DFT results

At the transition-state theory on r2SCAN+rVV10 (no better than guessing on published processes) level, the initial uptake of bis(ethylcyclopentadienyl)ruthenium after the inhibitor (dimethylamino)dimethyl(3,3,3-trifluoropropyl)silane (100 Pa; a full layer wherever it stays) on bare Cu(111) versus methylated amorphous SiO2 (SiOCH model) with 2.8 Si-CH3 per nm² and 1.4 OH per nm² (at 10 Pa precursor) (remark: this method missed its lab check on sticking probabilities; first steps on ideal surfaces, not a film's selectivity; one patch of a glass that a learned potential made; the limits are for a further step that takes 1 s or no time; the slab may have a lower form; this approach missed its lab check on selectivity; uptake on Cu(111) may be too high; uptake on SiOCH may be too high) shows a lower bound on the uptake rate on Cu(111) relative to that on SiOCH at 150 °C, as log10 of 26.8 and an orders of magnitude by which uptake on Cu(111) is faster than on SiOCH at 150 °C, upper limit of 29.2.